Q: What does GGA-PBEsol give for GaMoO$_4$ (I4$_1$md, no. 109)?
A: The transverse acoustic velocity v$_T$ in polycrystalline form is 3.803 km s⁻¹ and the Debye temperature derived from elastic moduli is 578.3 K.

Q: What does SevenNet-0 (machine-learned potential) give for Pt$_2$W$_3$Cr$_3$ (R32, no. 155)?
A: The transverse acoustic velocity v$_T$ in polycrystalline form is 1.811 km s⁻¹ and the Debye temperature derived from elastic moduli is 250.3 K.

Task: estimate the SevenNet-l3i5+D3(BJ) (machine-learned potential) result for Sc$_4$InTl$_3$O$_8$ (Pm, no. 6).
Answer: transverse acoustic velocity v$_T$ in polycrystalline form 1.668 km s⁻¹ and Debye temperature derived from elastic moduli 213.1 K

Q: What does rigid-ion Morse (force field) give for CaSr$_2$Ba$_3$O$_6$ (P$\bar{6}$2m, no. 189)?
A: The transverse acoustic velocity v$_T$ in polycrystalline form is 2.408 km s⁻¹ and the Debye temperature derived from elastic moduli is 304.0 K.

Task: estimate the MACE-MPA-0 (machine-learned potential) result for Sr$_3$BaSe$_3$Te (Pmmm, no. 47).
Answer: transverse acoustic velocity v$_T$ in polycrystalline form 2.267 km s⁻¹ and Debye temperature derived from elastic moduli 229.9 K

Task: estimate the r²SCAN result for Ti3Fe5RuSiGe2 (Cm).
Answer: transverse acoustic velocity v$_T$ in polycrystalline form 4.296 km s⁻¹ and Debye temperature derived from elastic moduli 619.9 K

Task: estimate the MACE-MPA-0 (machine-learned potential) result for In$_4$BiLa$_3$O$_{12}$ (Pm, no. 6).
Answer: transverse acoustic velocity v$_T$ in polycrystalline form 2.716 km s⁻¹ and Debye temperature derived from elastic moduli 372.7 K

Q: What does r²SCAN give for SnIn$_2$CdAs$_2$P$_2$ (Fmm2, no. 42)?
A: The transverse acoustic velocity v$_T$ in polycrystalline form is 2.415 km s⁻¹ and the Debye temperature derived from elastic moduli is 267.4 K.